crystal, functional, remark, computed band gap of the slab [eV]
amorphous SiO2/largely crystalline HfO2 with an oxide layer of Be, r²SCAN with HSE06's opening, a learned potential made the glass, 4.925